Computed values

compound & symmetry & method & film's extinction coefficient k at 248 nm & film's refractive index n at 248 nm \\
\hline
Cu3AlTe2I2 & P-4m2 & r2SCAN with the gap of HSE06, with independent particles & 1.62 & 3.00 \\
tetragonal ReZnSr$_2$O$_6$ & #87 & r2SCAN, with independent particles & 1.09 & 1.68 \\
cubic Ta$_8$CN$_7$ & #225 & r2SCAN, with independent particles & 1.10 & 1.83 \\
tetragonal SnW$_7$Ti$_2$ & #123 & r2SCAN, with independent particles & 3.33 & 3.04 \\